compound & space group & system & method & remark & result \\
\hline
InGa$_2$Sb$_3$ & Cc, No. 9 & substitutional O on the Sb site (O$_{Sb}$), 4a position (0.37, 0.41, 0.11), optimal growth conditions for forming this defect & r2SCAN+rVV10 with HSE06 band edges & - & formation energy with the Fermi level at midgap 2.24 eV \\
Na2Ta4O11 & R-3c & Na on Ta's site, site 6b at 0 0 0, in the growth that favours it most & r2SCAN with HSE06 band edges & further charges may be stable & formation energy at the VBM for charge state 0 6.56 eV; formation energy at the VBM for charge state -1 8.21 eV; formation energy at the VBM for charge state -2 10.81 eV; formation energy at the VBM for charge state -3 12.03 eV; formation energy at the VBM for charge state -4 13.35 eV \\
Heusler Co$_2$MnSi & - & Mn_Si + Si_Mn antisite pair, charge: 0 & r2SCAN & - & defect formation energy E$_{form}$ of a closely spaced antisite pair 1.25 eV \\
monoclinic CuNb$_2$O$_6$ (011) surface & P2$_1$/c, No. 14 & top layer O, then O, Nb, O, NbO, 2 O, O and Nb, from the bulk band edges & r2SCAN & - & ionization potential 8.19 eV \\
Y$_4$RhZn$_2$Al (10-11) surface & R-3m, No. 166 & top layer Y, then Zn, Y and Rh & r2SCAN & - & work function 3.14 eV \\
InGaZnO$_4$ & P2/m, No. 10 & pair made of F at an interstitial site and substitutional W on the In site (F$_{i}$–W$_{In}$), compositionally ordered alloy & HSE06 & W_In(+3) may not be converged; F_i can rearrange into a lower defect & binding energy E$_b$ for W$_{In}^{3+}$ + F$_{i}^{1-}$ -> (W$_{In}$-F$_{i}$)$^{2+}$ (isolated defects minus complex) 1.46 eV \\
tetragonal WSi2 & I4/mmm & Si migration by the vacancy mechanism, path: the easiest & r2SCAN on a learned potential's paths & - & migration energy 0.70 eV \\
OsSbSe & P2$_1$/c, No. 14 & substitutional I on the Se site (I$_{Se}$), under the most favorable growth conditions for the defect & r2SCAN with HSE06 band edges & - & formation energy with the Fermi level at midgap 2.49 eV \\
Sr$_3$Al$_2$As$_4$ & C2/c, No. 15 & vacancy on the Sr sublattice (V$_{Sr}$), frac. coords [0.12, 0.37, 0.54], Wyckoff symbol 8f & HSE06 & - & double acceptor level (1−/2−) above E$_v$ 0.08 eV; double acceptor level (1−/2−) below E$_c$ 1.69 eV \\
Zr2TaC2 & C2/c & - & r2SCAN & - & density of states at the Fermi energy including spin-orbit interaction 0.33 per eV per atom; SOC-corrected cohesive energy 7.60 eV per atom \\
CaRuO$_4$ (001) surface & Pbcn, No. 60 & top layer O, then O & r2SCAN & - & atom-projected moment m of the Ru atoms closest to the surface 0.78 μ_B \\
SrTiN2 & P4/nmm & Li on Sr's site & r2SCAN with HSE06 band edges & - & acceptor level (0/1−) above E$_v$ 0.01 eV; acceptor level (0/1−) below E$_c$ 1.94 eV \\
ordered Hf$_{0.5}$Zr$_{0.5}$O$_2$ & P2$_1$, No. 4 & substitutional Ga on the Zr site (Ga$_{Zr}$) & DD-RSH-CAM & further charges may be stable & transition level (1+/1−) above E$_v$ 1.91 eV; transition level (1+/1−) below E$_c$ 4.82 eV \\
ilmenite-type ZnGeO$_3$ & - & substitutional N on the O site (N$_{O}$), under the most favorable growth conditions for the defect & r2SCAN with HSE06 band edges & - & formation energy at the VBM for charge state 0 2.91 eV; formation energy at the VBM for charge state -1 5.31 eV \\
BaCu3InS4 & Ama2 & S vacancy, site 4b at 0.25 0.41 0.73 & HSE06 & further charges may be stable & donor level (1+/0) above E$_v$ 0.06 eV; donor level (1+/0) below E$_c$ 1.96 eV \\
ordered ZnSnAs$_{0.5}$P$_{1.5}$ & C2, No. 5 & substitutional C on the As site (C$_{As}$) & r2SCAN with HSE06 band edges & - & acceptor level (0/1−) above E$_v$ 0.02 eV; acceptor level (0/1−) below E$_c$ 1.37 eV \\